Simulation summary

At the r2SCAN+rVV10 level, the reaction 1/2 H2(g) → H(surface) on initially bare RuAl(110), after adsorbing 23.9 H per nm² (1.00 nm² cell) (remark: this method missed its lab check; r2SCAN+rVV10's magnetism here may be an artefact) shows a mean reaction energy (from zero up to this coverage) of -0.53 eV and a mean reaction energy (from 16.0 per nm² up to this coverage) of -0.28 eV.

At the DFT-r2SCAN level, a Ga atom (bonded to 4 O; 3.78 Å from the defect) at interstitial H (charge +1; as a hydroxyl; nearest metals Zn at 2.3 Å, In at 2.6 Å, In at 2.7 Å, In at 2.7 Å and Zn at 3.0 Å) in amorphous 5:1:3 indium-gallium-zinc oxide (remark: not checked against measurements; a learned potential made the glass; without the cell's charged background, about 0.2 eV higher per unit of positive charge; with the core hole its sign may differ) shows an initial-state Ga 1s binding-energy shift (relative to its element's mean in the defect-free film) of 0.34 eV and an initial-state Ga 1s binding-energy shift (relative to the same atom without the defect) of 0.03 eV.

At the DFT-HSE06 level, a hafnium substitutional in carbon (Fd-3m, #227) (total spin moment of 1 μB in the +1 charge state and 0 μB in the 0 charge state) shows a mass-weighted displacement ΔQ between the charge states (+1/0) of 1.75 amu^½ Å and a largest displacement of an atom between the charge states (+1/0) of 0.12 Å.

According to r2SCAN+rVV10, a single Rh adatom on α-cristobalite SiO2(101) with 4.9 Cl per nm² (no reaction with the surface) (remark: this method missed its lab check; rests on an intact structure that is metastable against reacting with the surface) has a binding energy against the free atom (positive if bound) of 1.44 eV.

According to HSE06 on r2SCAN geometries, the metal with the most spin at interstitial H (charge 0; with a neutral H atom or a hole on O) in amorphous InGaZnO4 with a low mass density of 4.75 g cm⁻³ (remark: a learned potential made the glass; the isotropic part lacks core polarization; such forms are almost never the stable ones; some sites aren't minima in HSE06; most sites ionize in HSE06) has an isotropic ⁶⁷Zn hyperfine coupling (mean over 7 sites where that is Zn) of -53.0 MHz, an isotropic ⁶⁷Zn hyperfine coupling (lowest of 7 sites where that is Zn) of -92.0 MHz, an isotropic ⁶⁷Zn hyperfine coupling (highest of 7 sites where that is Zn) of 15.0 MHz and a scatter (1σ) of the isotropic ⁶⁷Zn hyperfine coupling (over 7 sites where that is Zn) of 40 MHz.

At the DFT-HSE06 level, N on Sb's site in zinc-blende GaSb (F-43m) (remark: an unsure finite-size correction; spin-orbit coupling matters here, and is left out; a lower state may be missing; a less sure level) shows a transition level above valence band (0/-1) of 0.71 eV and a transition level below conduction band (0/-1) of 0.17 eV.

According to optB86b-vdW on r2SCAN geometries, cobalt diffusing by the vacancy mechanism in dititanium nitride (P42/mnm, #136) (Ti-site substitutional–vacancy pair, vacancy also on the Ti site) has a magnetic moment of Co (in the lowest state) of 0.0 μB.

According to PBE0-D3(BJ)/SMD//B3LYP-D4, aq. HO2⁻ oxidation of Ga(OH)2(H2O)-PH2 (Ga-P bond, cluster model for GaP) (explicit solvation by 3 extra waters, 1 molar etchant, oxidation in more than one elementary step) (remark: this method missed its lab check; the change with temperature is unreliable; B3LYP-D4 and ωB97M-V disagree, so the saddle may be misplaced; the metal has fewer neighbors than in many solids, so may react far more easily than its film; the metal may hold too few waters; ωB97M-V's barriers on metals are below measured ones) has a log10 of the Eyring rate per bond in s⁻¹ (80 °C, 1 mol/L of etchant) of -0.1.

According to HISS, a three-Ga-backed N dangling-bond trap near SiO2 on polar-face GaN (1.1 Å into the GaN from its (000-1) nitrogen-face interface with SiO2 (interface 2)) (remark: one site in one model; the same calculation in HSE06 failed its lab check on Si and SiC) has a transition level above valence band of GaN (+1/0) of 0.00 eV and a transition level above valence band of GaN (0/-1) of 2.25 eV.

At the r2SCAN ΔSCF on r2SCAN+rVV10 geometries level, a C atom (in C10H9ClHf; bonded to H, 2 C and Hf, and to W of the surface; one of 2 alike) of reacted HfCp2Cl2 (split into C10H9ClHf (on W), H (on W) and Cl (on W)) on bare W(110) slab (adsorbate coverage of 0.88 per nm²) (remark: not checked against measurements; other products may be lower) shows a core-level C 1s binding-energy shift (relative to C bonded to H, 2 C and Hf in gaseous HfCp2Cl2, after adding the adsorbate-free surface's work function) of -0.86 eV, an initial-state part of the C 1s shift (relative to C bonded to H, 2 C and Hf in gaseous HfCp2Cl2, after adding the adsorbate-free surface's work function) of 1.56 eV and a final-state (screening) part of the C 1s shift (relative to C bonded to H, 2 C and Hf in gaseous HfCp2Cl2, after adding the adsorbate-free surface's work function) of -2.42 eV.

At the RPBE//rev-vdW-DF2 level, the elementary step SiClF3* + * → SiClF2* + F* on CoSi2(111) with Si termination (remark: not checked against measurements) shows a reaction energy (each species adsorbed separately) of -0.14 eV.

At the DFT-r2SCAN level, an aluminum substitutional on carbon in tantalum hemicarbide (P-3m1, #164) shows a Bader charge of Al of 0.71 e, a magnetic moment of Al of 0.0 μB, a relaxation volume of 12.5 Å³ and a shortest Al-Ta distance of 2.39 Å.

According to DFT-PBEsol, ThCr2Si2-type BaRh2As2 (I4/mmm) (r2SCAN structure) has a mean Fermi velocity of 4.84 ×10⁵ m/s.

At the LAK on r2SCAN geometries level, an O atom (bonded to 2 In and 1 Ga; to 2 In, 1 Ga and 1 Zn without the defect; 2.67 Å from the defect) at an O vacancy (charge 0; the missing O was bonded to 2 In and 1 Zn; nearest metals In at 1.6 Å, In at 2.3 Å, Ga at 2.8 Å, Zn at 2.9 Å and Ga at 3.4 Å) in amorphous In-Ga-Zn oxide (In:Ga:Zn = 3:2:1) (remark: such values missed their lab check; a learned potential made the glass; the sign means little, as η is near 1) shows a quadrupole coupling C_Q of ¹⁷O of 3.72 MHz.

According to DFT-r2SCAN, a Ga atom (neighbours O at 1.84, 1.93, 1.93 and 1.95 Å; nearest metal Ga at 3.03 Å; 1.9 Å from the defect) at an O vacancy (charge +1; the missing O was bonded to 1 In and 2 Ga; nearest metals In at 1.9 Å, Ga at 1.9 Å, Ga at 2.3 Å, Ga at 3.1 Å and Ga at 3.7 Å) in a-In-Ga-O (cation ratio In:Ga = 1:2) (remark: a learned potential made the glass; this form is never the stable one in HSE06) has a net s spin on the atom (in its PAW sphere) of 0.045 electrons, a net p spin on the atom (in its PAW sphere) of 0.048 electrons and a net d spin on the atom (in its PAW sphere) of 0.011 electrons.

According to scalar-relativistic r2SCAN, a two-atom system of uncharged N and Ni in free space (N → Ni (at rest), vs. E_lab, classical scattering on the repulsive part of V(r), lowest state found) (remark: not checked against measurements) has a nuclear stopping cross section (at 124 eV) of 72.6 eV Å², a nuclear stopping cross section (at 372 eV) of 128 eV Å², a nuclear stopping cross section (at 1239 eV) of 215 eV Å² and a nuclear stopping cross section (at 3716 eV) of 274 eV Å².